DFT results

compound & system & method & remark & result \\
\hline
Nb(110) with 0.8 F/nm² on the terrace & etch step *NbF4 + *F → NbF5(g) (the Nb is an adatom, and takes F from the terrace), lateral cell area of 1.23 nm² & rev-vdW-DF2//r2SCAN+rVV10 & not checked against measurements; other bonds change too & reaction energy including product desorption 3.38 eV; surface reaction energy before product desorption 0.20 eV; ΔE$_{des}$ of the gaseous product 3.18 eV \\
amorphous Al2O3 with 7.2 OH per nm² & reaction [C8H17S]* + MoCl5 → Cl* + [C8H17S]MoCl4 at a full inhibitor layer of 1-octanethiol (bound by OctSH + OH* → C8H17S* + H2O; 4.5 per nm²), less one molecule per cell,, 1.11 nm² cell & HSE06-D3(BJ)//r2SCAN+rVV10 & not checked against measurements; one patch of a glass that a learned potential made; the slab has a lower form & energy of the separated products relative to the separated reactants -0.29 eV \\
MoO(NH$_3$)* decomposition to Mo(NH$_3$)* + O* over Mo/N-terminated β-Mo$_2$N(001) & - & r2SCAN+rVV10//rev-vdW-DF2 & this method puts whole depositions too far uphill & ΔE$_{rxn}$ (species adsorbed separately) 0.91 eV \\
splitting of chemisorbed SiCl$_3$F into adsorbed SiCl$_3$ and a fluorine adatom on Si-terminated Mo$_5$Si$_3$(110) & - & optB88-vdW//rev-vdW-DF2 & not checked against measurements & ΔE$_{rxn}$ (species adsorbed separately) -0.62 eV \\
organosilica glass (SiCOH) with Si:CH3 = 3:2 (model composition Si$_{27}$C$_{18}$O$_{45}$H$_{54}$) & reaction Si-CH3 + HF → Si-F + CH4 of one molecule with one Si-CH3 bond, scission of one 1.83 Å bond chosen for its low-lying transition state, with 3 O and 1 C around the attacked silicon and 3 H and 1 Si around the leaving carbon, whose other bonds lie 110°, 111° and 113° from it & rev-vdW-DF2 on r2SCAN+rVV10 geometries & the same calculation in r2SCAN+rVV10 missed its lab check on reaction energies; the glass is a bond-switching model & E$_{products}$ − E$_{reactants}$ (free molecule and empty glass as reactants, byproduct removed to the gas phase) -1.40 eV \\
reaction Ru(acac)(CO)2* → Ru(acac)(CO)* + CO* on Ru/Si-terminated CsCl-type RuSi(110) & acac: acetylacetonate & rev-vdW-DF2 & this method puts whole depositions too far uphill & ΔE$_{rxn}$ (species adsorbed separately) -0.08 eV \\
amorphous Si$_2$N$_2$O slab bearing NH$_2$ (1.7 nm⁻²), OH (3.4 nm⁻²) and NH (3.4 nm⁻²) & reaction O-H* + Ge2H6 → O-GeH3* + GeH4, lateral cell area: 1.18 nm² & rev-vdW-DF2//r2SCAN+rVV10 & not checked against measurements; its edge-sharing tetrahedra may be unusually reactive; one patch of a glass that a learned potential made; the slab has a lower form & reaction energy to the adsorbed products, relative to the separated reactants -0.19 eV; energy of the separated products relative to the separated reactants 0.04 eV; energy required to desorb the gaseous product 0.22 eV \\
amorphous hydrogenated silicon nitride (SiN:H) with 20 atomic percent hydrogen (simulation cell Si$_{44}$N$_{62}$H$_{26}$) & reaction Si-N + CH3OH → Si-OCH3 + H-N of one molecule with one Si-N bond, lowest among the bonds of this kind examined & rev-vdW-DF2 on r2SCAN+rVV10 geometries & the same calculation in r2SCAN+rVV10 missed its lab check on reaction energies; the glass is a bond-switching model; includes a lasting rearrangement of the glass & reaction energy relative to the gas-phase molecule and the pristine glass (negative = exothermic) -0.98 eV \\
stepped Si(001)-(2×1) with rebonded SB steps, H-terminated except at the reaction site & reaction Br* + H* → HBr(g) (recombinative desorption) at the two atoms of the upper terrace's last dimer (Ge-Br and Ge-H), 4.73 nm² slab cell & RPBE//r2SCAN+rVV10 & not checked against measurements & ΔE$_{rxn}$ (separated products) 1.73 eV; ΔE$_{rxn}$ (adsorbed products, before desorption) 1.73 eV; energy of desorption of the gaseous product 0.00 eV \\
clean (0001) facet of Ru & reaction tBuCOOH → C5H9O2* + H* (by C-H scission; tBuCOOH = pivalic acid), lateral cell area: 1.01 nm² & optB88-vdW//r2SCAN+rVV10 & not checked against measurements & reaction energy to the adsorbed products, relative to the separated reactants -0.63 eV \\
TiN(100) (clean surface) & reaction MeSH → CH3S* + H* (by C-H scission, with the H going to the surface's N; MeSH = methanethiol), lateral cell area: 1.16 nm² & rev-vdW-DF2//r2SCAN+rVV10 & not checked against measurements & reaction energy to the adsorbed products, relative to the separated reactants 0.35 eV \\
reaction CH2N* → HCN* + H* on Si-terminated ZrSi2(021) (axes c < a < b) & - & rev-vdW-DF2 & not checked against measurements & ΔE$_{rxn}$ (species adsorbed separately) 0.22 eV \\
otherwise clean GaN(10-10) & reaction Ga(CH3)2* + H* → GaCH3* + CH4(g) (elimination from an adsorbed fragment; the group's CH3 leaves with the other site's H) at two bonded surface atoms (Ga-H and N-Ga(CH3)2), 1.32 nm² cell & HSE06-D3(BJ)//r2SCAN+rVV10 & not checked against measurements & ΔE$_{rxn}$ (separated products) 0.89 eV; ΔE$_{rxn}$ (adsorbed products, before desorption) 0.58 eV; energy of desorption of the gaseous product 0.31 eV \\
the reaction SiF2I* → SiF2* + I* on Si-terminated C49-TiSi2(021) (axes a < c < b) & - & rev-vdW-DF2 & not checked against measurements; a pose with a barely broken bond is lower & ΔE$_{rxn}$ (species adsorbed separately) -0.74 eV \\
NBN(ads) → BN(ads) + N(ads) on the Rh(111) surface & - & rev-vdW-DF2 & not checked against measurements & ΔE$_{rxn}$ (species adsorbed separately) -0.30 eV \\
reaction BI* + H* → HI* + B* on Mo(321) & - & rev-vdW-DF2 & not checked against measurements & ΔE$_{rxn}$ (species adsorbed separately) 0.95 eV \\